When vacancy-compensated Sr-doped Pca2₁ Hf0.75Zr0.25O2, Sr on 6.25% of cation sites and vacancies on 3.12% of O sites (cell relaxed to zero stress, single Hf23Zr7Sr2O62 SQS, lowest-energy polarization inversion path found with no imposed uniformity, 32 f.u.) is calculated with LDA (remark: not checked against measurements), the polarisation switching barrier is 22.4 meV per formula unit. When an O atom (bonded to 1 In and 3 Zn at 1.90 to 2.35 Å) in indium zinc oxide (amorphous, 1 In per 2 Zn) (defect-free quenched configuration #5) is calculated with HSE06 on r²SCAN geometries (remark: such values missed their lab check; a learned potential made the glass), the ¹⁷O C_Q is -1.23 MHz. We ran RPBE//rev-vdW-DF2 on the reaction Ir(hfac)(CO)2(g) + 5/2 H2(g) + 5 O2(g) → Ir(s) + 7 CO2(g) + 6 HF(g) (hfac: hexafluoroacetylacetonate) (remark: this method missed its lab check, putting depositions too far uphill) and found that its electronic energy of reaction is -25.06 eV, its ΔG_rxn (200 °C, each gas at 1 bar) is -27.83 eV, its ΔG_rxn (300 °C, each gas at 1 bar) is -28.48 eV and its ΔG_rxn (400 °C, each gas at 1 bar) is -29.12 eV. We ran PBEsol on the band of the Si-O stretch of OH bonded to Si (one mode per cell) at the reacting site after the step Hf-O-H* + Ti(OMe)4 → Hf-O-Ti(OMe)3* + MeOH (earlier: HfCl4 binds at O-H and loses Cl as HCl, then H2O replaces the grafted group's Cl with OH, releasing HCl (three times)) on α-cristobalite SiO2(101) with 4.9 single silanols per nm² (1.6 nm² cell) (remark: not checked against measurements; the product may have lower forms) and found that its IR band intensity per simulation cell (electric field along the surface normal) is 42 km/mol. When aqueous [TeOF(OH)2]⁻ (seesaw, singlet) is calculated with B3LYP-D4/C-PCM with no outer waters, the r(Te–F) is 2.138 Å, the Te–O_oxo distance is 1.851 Å, the shortest Te–OH bond length is 2.011 Å and the length of the longest tellurium–hydroxide bond is 2.080 Å. We ran HSE06-D3(BJ)//r²SCAN+rVV10 on the reaction Ba* + 2 F* + 2 SiCl4(g) → Ba vacancy + BaCl2(g) + 2 SiFCl3(g) at a top Ba atom (originally bonded to 7 F) on (111) facet of BaF2 (A = 1.48 nm² per surface cell) (remark: r2SCAN+rVV10 missed its lab check on which materials etch) and found that its overall ΔE per removed atom is 4.39 eV. When interstitial Ta in zinc-blende GaAs [F-43m] (charge +2, spin 3/2, about Td symmetry, nucleus: Ga with 4 As at 2.37 to 2.54 Å and 1 Ta at 2.68 Å, 2.68 Å from the atom with the most spin, mean of 4 alike) is calculated with HSE06 (remark: the isotropic part lacks core polarization), the gallium-69 hyperfine parameter along the principal axis of weakest coupling is -20.9 MHz, the ⁶⁹Ga A-tensor eigenvalue of intermediate magnitude is -29.5 MHz and the gallium-69 hyperfine parameter along the principal axis of strongest coupling is -29.5 MHz. When SiGe (F-43m) with Mg on 6.25% of the Ge sites (1.5×10²¹ cm⁻³) (ordered alloy, periodic array of neutral dopants, at the undoped r2SCAN lattice, no spin-orbit coupling) is calculated with r²SCAN (remark: the same calculation in HSE06 missed its lab check), the calculated Δ(EC − EV) on doping for the host-like band edges is -0.278 eV. We ran LAK on r²SCAN geometries on an H atom (neighbours Ga at 1.64 Å (which has 5 O), Ga at 2.02 Å (5 O); nearest O at 2.30 and 2.35 Å) at interstitial H (charge -1; as H on metal; nearest metals Ga at 1.6 Å, Ga at 2.0 Å, Ga at 2.7 Å, Ga at 2.9 Å and Ga at 2.9 Å) in amorphous Ga2O3 (remark: such values missed their lab check, which had only other elements; a learned potential made the glass; usually not the lowest form at this charge) and found that its ²H C_Q is 0.051 MHz and its quadrupole asymmetry parameter η is 0.34. We ran ωB97X-D3(BJ) on the transition state of the gas-phase protolysis RhF6 + CH3CH2OH → Rh(CH3CH2O)F5 + HF (quartet path) and found that its interatomic distance R(Rh-F) of the cleaving bond is 2.68 Å, its MBO of the breaking Rh–F bond is 0.16, its interatomic distance R(H-O) of the cleaving bond is 1.78 Å, its MBO of the breaking H–O bond is 0.04, its length of the forming Rh–O bond is 2.78 Å and its MBO of the forming Rh–O bond is 0.13. When an ordered monolayer of the phosphonic acid C11H26NO3P (R-PO(OH)2 → RPO3H* + ½ H2, R = 11-aminoundecyl) on bare Co(0001) (4.76 molecules per nm², 1 per cell) is calculated with r²SCAN+rVV10 on rev-vdW-DF2 geometries (remark: this kind of calculation missed its lab check; such changes were mostly too negative), the overlayer-induced change in work function ΔW is -2.20 eV. When the product complex of the gas-phase silylation ZrF4 + SiHCl3 → Zr(SiCl3)F3 + HF (singlet) is calculated with PBE0-D3(BJ)//ωB97X-D3(BJ) (remark: not checked against measurements), the H_rel (298 K, separated reactants as zero) is 142.3 kJ mol⁻¹. When the reaction Sb(CF3)2(g) + e⁻ → Sb(CF3)⁺(g) + CF3(g) + 2e⁻ is calculated with CCSD(T)//ωB97X-D3(BJ) (remark: not checked against measurements), the thermodynamic threshold (T = 0 K) is 11.21 eV. When a Cl atom (bonded to Si, and to W of the surface) of intact adsorbed SiH2Cl2 on bare W(110) surface (adsorption density 0.88 nm⁻²) is calculated with r²SCAN on r²SCAN+rVV10 geometries (remark: at best metastable, as a reacted form is lower), the Bader effective charge of chlorine in the ground state is -0.71 e, the Bader charge on Cl in the core-hole state, including the charge of the hole is -0.09 e and the number of electrons gained by the adsorbate on core-hole formation from Bader analysis, which overestimates the charge transfer is 0.59. We ran r²SCAN ΔSCF on an O atom (neighbours Zn at 2.04 Å (which has 5 O), Zn at 2.07 Å (4 O), In at 2.08 Å (5 O), Zn at 2.15 Å (4 O); 2.41 Å from the defect) at an O vacancy (charge +2; the missing O was bonded to 1 In and 3 Zn; nearest metals Zn at 2.2 Å, Zn at 2.2 Å, Zn at 2.3 Å, In at 2.4 Å and Zn at 3.0 Å) in a-InGaZnO (In:Ga:Zn = 1:3:6) (remark: not checked against measurements; a learned potential made the glass; includes a lasting rearrangement of the glass; without the cell's charged background, about 0.2 eV higher per unit of positive charge) and found that its O 1s core-level shift (CLS) from the mean O binding energy in the pristine film is 0.02 eV. We ran HISS on Si on Ga's site near the interface of amorphous Al2O3 on amorphous InGa3Zn2O8 (0.3 Å into the amorphous InGa3Zn2O8 from interface 1, at a site bonded to 4 O) (remark: one site in one model; shallow levels aren't counted) and found that its most stable charge state over the full EF range of the a-InGa3Zn2O8 bandgap is 1 e. When a pair made of a F-on-O substitution and a Si-on-Y substitution (FO–SiY) in cubic yttrium oxide [Ia-3] (charge 0, C1 symmetry, local vibrational mode: the 2nd highest of 3) is calculated with r²SCAN, the fractional contribution of the defect's silicon atom to the kinetic energy of the mode is 0.39, the mode kinetic energy fraction on O at 1.70 Å from the defect Si atom (higher value of 2 such neighbors) is 0.25, the mode kinetic energy fraction on O at 1.70 Å from the defect Si atom (lower value of 2 such neighbors) is 0.24, the fraction of the mode's kinetic energy on one O atom 1.71 Å from the defect Si atom is 0.04 and the tilt of the defect Si atom's oscillation direction away from ⟨110⟩ is 15 °. When an Al-on-C substitution (AlC) in 4H-silicon carbide [P63mc] (C(h) site, total magnetization 1 μ_B (q = 0) and 0 μ_B (q = -1), metastable structure at q = -1) is calculated with HISS (remark: the same atoms are lower as another defect; from an extrapolated curve; such barriers missed their lab check, and real ones can be far lower), the classical h⁺ capture barrier (CCD curve crossing, q_initial = -1) is 2.23 eV. We ran PBEsol (partly with r²SCAN force constants) + T-matrix and Boltzmann transport on a Ca-on-Ga substitution (CaGa) in indium gallium zinc oxide [R3m] (modeled as ordered, q = -1 defects at 1E20/cm³, 300 K, single-mode relaxation-time approximation, no phonon scattering by electrons or holes) (remark: the same calculation in r2SCAN missed its lab check on dopants that give free carriers; the defect's scattering is probably a little low; the real, disordered material conducts heat much less well) and found that its phonon MFP Λ at κ_cum/κL = 50% is 200 nm. We ran PBE0-D3(BJ) on r²SCAN+rVV10 geometries on the reaction Si-O + H2S → Si-SH + H-O of one molecule with one Si-O bond in a-Si2N2O (at a typical Si–O–Si linkage of 114°, breaking bond 1.64 Å, target Si bonded to 1 O and 3 N, leaving O to 2 Si) (remark: barely checked against measurements; a learned potential made the glass; probably about 0.2 eV too low, to judge by coupled cluster on molecules; the highest of 2 saddles; the attacked bond doesn't fully break) and found that its transition-state energy relative to the gas-phase molecule and pristine glass is 3.25 eV. When gaseous Co(CH3N(CH3)NH)Cl is calculated with r²SCAN-D4//ωB97X-D3(BJ), the energy of the doublet relative to the quartet is 6.7 kJ mol⁻¹. When a C atom (bonded to 3 H and C) of intact adsorbed Pt(MeCp)Me3 on clean m-HfO2(-111) (adsorption density 0.76 nm⁻²) is calculated with HSE06 ΔSCF on r²SCAN+rVV10 geometries (remark: its lab check passed, but had no case like this), the BE(C 1s) relative to E_vac of the surface prior to adsorption (single-line experimental calibration) is 290.36 eV. We ran r²SCAN ΔSCF on r²SCAN+rVV10 geometries on a C atom (in C4H10Ga; bonded to 2 H, C and Ga; one of 2 alike) of reacted GaEt3 (split into C4H10Ga (on O) and C2H5 (on Zn)) on hydroxylated (0001) slab of wurtzite ZnO (bridging OH: 5.6 nm⁻²) (adsorption density 0.92 nm⁻²) (remark: its lab check passed, but had no case like this; the slab has an unscreened polarization field; the slab's own field lowers the top's lines by roughly 0.2 eV against the substrate's; other products may be lower) and found that its BE(C 1s) relative to E_vac of the surface prior to adsorption (single-line experimental calibration) is 286.80 eV. When a La-on-Hf substitution (LaHf) in hafnon (hafnium silicate) (charge +1, spin 1, about C1 symmetry, nucleus: O with 1 Si at 1.66 Å and 2 Hf at 2.19 to 2.29 Å, 2.25 Å from the atom with the most spin) is calculated with DD-PBE0 on HSE06 geometries (remark: the defect's images may have set the spin's place), the ¹⁷O A_iso is -27.6 MHz, the anisotropic ¹⁷O hyperfine coupling constant b (A∥ = a + 2b) is -28.9 MHz and the net unpaired spin inside the atomic Voronoi polyhedron is 0.344 electrons. We ran optB88-vdW//rev-vdW-DF2 on CH3N adsorbed on Pt(111) (remark: the same calculation in rev-vdW-DF2 missed its lab check) and found that its formation energy referenced to gas-phase CH4, NH3 and H2 is 0.77 eV. When the decomposition of surface-bound CH3CH2I to surface-bound CH3CHI and H on Mo(110) with 5.3 coadsorbed I atoms per nm² (lateral cell area: 1.12 nm²) is calculated with RPBE//rev-vdW-DF2 (remark: not checked against measurements; the layer rearranges into a higher form than its reference, and a lower one may exist), the reaction energy for separately adsorbed reactants and products is 1.01 eV. We ran r²SCAN on an In atom (bonded to 5 O at 2.04 to 2.18 Å) in indium gallium oxide (amorphous, 2 In per 1 Ga) (defect-free quenched configuration #7) (remark: such values missed their lab check, which had only other elements; a learned potential made the glass; the sign means little, as η is near 1) and found that its ¹¹⁵In NQCC (C_Q) is 171 MHz and its quadrupole asymmetry parameter η is 0.95. We ran PBEsol on r²SCAN geometries on Cd migration by the vacancy mechanism in NbC [Fm-3m] (on Nb's site, paired with a vacancy of Nb) (remark: not checked against measurements; the ideal crystal is unstable in this method; an upper bound; activation energies built on it missed their lab check) and found that its migration energy for three-dimensional diffusion is 3.28 eV and its maximum saddle-point energy of the dopant-moving jumps, with the lowest dopant–vacancy pair as zero is 1.18 eV. When a pair made of a Hf-on-Si substitution and antisite Si on the N sublattice (HfSi–SiN) in beta-silicon nitride (charge 0, spin 1/2, on the N site with 3 Si at a mean 1.74 Å, about C1 symmetry, nucleus: Si with 4 N at 1.71 to 1.76 Å, 3.49 Å from the atom with the most spin) is calculated with HSE06 (remark: the isotropic part lacks core polarization), the ²⁹Si principal hyperfine coupling constant (smallest in magnitude) is -9.83 MHz, the middle principal silicon-29 HFC value by magnitude is -10.1 MHz and the largest-magnitude principal component of A(²⁹Si) is -10.9 MHz. We ran r²SCAN+rVV10 on polar orthorhombic (Pca21) Hf0.75Zr0.25O2 with La on 12.5% of the cation sites and compensating vacancies on 3.12% of the O sites (stress-free, one quasi-random Hf21Zr7La4O62 cell, lowest unconstrained path found for polarization reversal in 32 formula units) and found that its V‡ per cation site is 34.61 Å³ and its calculated energy gap (at the transition state) is 4.1 eV. We ran binary-encounter-Bethe (BEB) theory on Hartree-Fock orbitals with an ωB97M-V threshold on gaseous SeH(tBu) (name: (tert-butyl)hydridoselenium) (remark: this method missed its lab check) and found that its peak electron-impact total ionization cross section (TICS) is 15.2 Å². We ran rev-vdW-DF2 on surface decomposition of CH3NH* to CH3N* + H* on the Al termination of NiAl(100) (remark: not checked against measurements) and found that its reaction energy for separately adsorbed reactants and products is 0.26 eV.